In1 O2 Y1 [R-3m] by r2SCAN -> formation energy from the elements -2.5 eV/atom
BP, doped with 10^17.4 cm⁻³ Be, grown at 1100 °C with anion share 0 by VASP (PBEsol) (remark: in holes, at the solubility limit) -> log10 of the maximum achievable doping in cm⁻³ 19.59
Sr4Pd9Ag4H2 [R-3m], (0001) surface by r2SCAN -> workfunction 2.0 eV
CaTeO3 (calcium tellurite) [R-3] by HSE06+D3 -> calculated bandgap 4.7 eV
Si: the Si(001) surface with 1 B, 2 P and 1 H added, structure ad3d8c by our DFT code (PBEsol) -> energy referenced to the starting point -2.12 eV
Ba1 Ca1 O6 Ti2 [R3m] by r2SCAN -> calculated density 4.97 g cm⁻³, formation energy with respect to competing phases 50 meV/atom, cohesive energy 6.42 eV/atom
Be1 Co2 O4 [Fd-3m] by r2SCAN -> compression modulus 247 GPa
Ca2 Ge1 Ir2 [Immm] by r2SCAN -> magnetic moment per atom 0.0 μB per atom